Simulation summary

| Formula | System | Functional | Remark | a_iso(⁶⁷Zn) [MHz] | Zn-67 anisotropic HFCC A_dip (A∥ = A_iso + 2A_dip) [MHz] |
|---|---|---|---|---|---|
| wurtzite ZnO | nitrogen–vacancy defect pair (N_O–Vac_Zn), charge 0, spin 1/2, about C1 symmetry, nucleus: Zn with 4 O at 1.93 to 2.07 Å, 2.9 Å from the atom with the most spin | HSE06 hybrid DFT | this charge is never the stable one; the isotropic part lacks core polarization | 1.44 | 0.53 |